Simulation summary

[TPSS] triclinic Mg4Zn2CoNiF16 in No. 2 (remark: doubtful: it includes the strain energy of another functional's geometry): E_mix (ref. Mg2ZnCoF8 and Mg2ZnNiF8, both P-1) = 0.109 meV atom⁻¹